Ag$_{2}$Ca$_{2}$Ga (Immm, orthorhombic) was studied in r²SCAN, where its avg. Bader charge (Ca) equals 1.36 e, its avg. Bader charge (Ag) equals -0.97 e and its avg. Bader charge (Ga) equals -0.79 e. AuF (Pnma, orthorhombic) was studied in r2SCAN+rVV10, where its avg. Bader charge (Au) equals 0.60 e and its avg. Bader charge (F) equals -0.60 e. Bi$_{3}$Pt (Im$\bar{3}$, cubic) was studied in r2SCAN+rVV10, where its avg. Bader charge (Pt) equals -0.85 e and its avg. Bader charge (Bi) equals 0.28 e. Within r²SCAN, GaMgPtRu (Pmmm, orthorhombic) is found to have an avg. Bader charge (Mg) of 1.62 e, an avg. Bader charge (Ru) of -0.76 e, an avg. Bader charge (Pt) of -1.34 e and an avg. Bader charge (Ga) of 0.48 e. Br$_{6}$Ge$_{2}$Zn (C2/c, monoclinic) was studied in r2SCAN+rVV10, where its avg. Bader charge (Zn) equals 1.04 e, its avg. Bader charge (Ge) equals 1.00 e and its avg. Bader charge (Br) equals -0.50 e. Ba$_{2}$PPd$_{6}$Zn (R$\bar{3}$m, rhombohedral) was studied in r²SCAN, where its avg. Bader charge (Ba) equals 1.33 e, its avg. Bader charge (Pd) equals -0.45 e, its avg. Bader charge (Zn) equals 0.21 e and its avg. Bader charge (P) equals -0.18 e. Within r²SCAN, Rb2KIrF6 (C2/m) is found to have an avg. Bader charge (Rb) of 0.92 e, an avg. Bader charge (K) of 0.89 e, an avg. Bader charge (Ir) of 1.70 e and an avg. Bader charge (F) of -0.74 e. Ca2CoSi2 (C2/m) was studied in r²SCAN, where its avg. Bader charge (Ca) equals 1.32 e, its avg. Bader charge (Co) equals -0.65 e and its avg. Bader charge (Si) equals -1.00 e.